Calculated properties

zircon (ZrSiO4), zirconium-site vacancy (V_Zr)
functional: r2SCAN with HSE06 band edges
zero-phonon transition energy for electron capture by the q = -3 defect: 4.05 eV
relaxation energy for electron capture in charge state -3: 1.34 eV
⟨ħω⟩ (e⁻ capture, initial q = -3): 81 meV
Huang–Rhys factor (lower bound) for electron capture in the -3 charge state: 16.6
classical barrier for nonradiative electron capture in the -3 charge state: 1.36 eV
emission peak energy for radiative electron capture in charge state -3: 2.70 eV

CaMg2As2 (space group P-3m1), (10-12) surface, ending in half a plane of Ca over Mg
functional: DFT-r2SCAN
direction-averaged surface stress (tensile positive): 0.2 N/m

BaGaGe (space group P63/mmc), neutral Ga vacancy, Ga-rich
functional: DFT-r2SCAN
remark: Another defect let the crystal relax to a form that is 3 meV per atom lower, so the crystal may be unstable, though in a metal so small a gain may come from the sampling of k-points
formation energy before relaxation: 1.30 eV

η2-CuAl (space group C2/m), dilute Zn solute
functional: DFT-r2SCAN
remark: it replaces Al; with a chemical potential of -0.26 eV for the replaced atom
solution enthalpy referenced to the pure solute element: -0.16 eV

Ag2GeTe3 (space group Cc), (010) surface, ending in Te over GeTe
functional: r2SCAN+rVV10
direction-averaged surface stress (tensile positive): 1.0 N/m

InAlP2 (space group P-4m2), In vacancy, in the growth that favours it most
functional: r2SCAN with HSE06 band edges
formation energy (charge -3, Fermi level at VBM): 7.08 eV

Zr5C4 (space group R-3m), neutral Zr vacancy, site 6c at 0 0 0.2, Zr-rich
functional: DFT-r2SCAN
formation enthalpy: 3.85 eV

Sc1.5Ti1.5InN (space group Pm-3m), random alloy
functional: DFT-r2SCAN
average volume per atom: 16.2 Å3/atom

Al4SbAs3 (space group P-43m), arsenic on the aluminum site (As_Al)
functional: r2SCAN+rVV10 with HSE06 band edges
unpaired electron number in the q = +2 state: 0.00
unpaired electron number in the q = +1 state: 1
unpaired electron number in the q = 0 state: 0.00

Nb2O2F3 (space group C2/c), (100) facet, terminated by a half layer of F over F and Nb
functional: DFT-r2SCAN
surface energy σ: 0.73 J m⁻²

half-Heusler HfCoSb (space group F-43m), interstitial hydrogen atom (H_i), under the most favorable growth conditions for the defect
functional: r2SCAN with HSE06 band edges
formation energy (charge +1, Fermi level at VBM): 0.60 eV
formation energy (charge -1, Fermi level at VBM): 2.99 eV

NASICON-type NaSn2(PO4)3 (space group R-3c), oxygen self-interstitial (O_i), under the most favorable growth conditions for the defect
functional: r2SCAN with HSE06 band edges
remark: further charges may be stable
formation energy with the Fermi level at midgap: 3.25 eV

Y0.1In0.9TaO4 (space group P2/c), random-alloy phase
functional: DFT-r2SCAN
mean nearest-neighbour Y–O distance: 2.26 Å
mean nearest-neighbour In–O distance: 2.17 Å

Mo(Se0.7425Te0.2575)2 (space group R3m), random-alloy phase
functional: DFT-HSE06
calculated bandgap: 1.39 eV

Rb2Li2SiO4 (space group P-1), lithium-site vacancy (V_Li), on the 2i (0.43, 0.19, 0.44) site
functional: r2SCAN with HSE06 band edges
remark: further charges may be stable
zero-phonon transition energy for electron capture by the q = 0 defect: 3.93 eV
relaxation energy for electron capture in charge state 0: 1.35 eV
⟨ħω⟩ (e⁻ capture, initial q = 0): 65 meV
Huang–Rhys factor (lower bound) for electron capture in the 0 charge state: 20.8
classical barrier for nonradiative electron capture in the 0 charge state: 1.23 eV
emission peak energy for radiative electron capture in charge state 0: 2.58 eV

CeAg2Ge2 (space group I4/mmm), (101) surface, ending in half a plane of Ce over Ag
functional: DFT-r2SCAN
outward relaxation of surface Ce atoms relative to the slab center: -0.37 Å